## gamma-trisilicon tetranitride
PW91 results
total-energy difference E − E_P63/m: 102.2 meV atom⁻¹